According to PET-OMat-S (machine-learned potential), MgAu2Al [Fm-3m] has a ΔH_f of -0.5 eV/atom.
At the DFT-r2SCAN level, W6InSn [Pm-3] shows a ΔH_f of 0.4 eV/atom.
At the DFT-HSE06 level, HfAg [P4/nmm] (remark: doubtful: it includes the strain energy of another functional's geometry) shows a ΔH_f of -0.1 eV/atom.
According to MS-PBEl, CsKS [Pnma] has a ΔH_f of -1.1 eV/atom.
At the DFT-r2SCAN level, Tl2SnSeTe [P21/m] shows a ΔH_f of -0.4 eV/atom.
At the DFT-PBEsol level, CoWF6 [R-3] shows a ΔH_f of -2.1 eV/atom.
According to BLYP, Ba2CdO3 [Pnma] has a ΔH_f of -2.4 eV/atom.
At the DFT-r2SCAN level, Fe5CoNi6 [Immm] shows a ΔH_f of -0.1 eV/atom.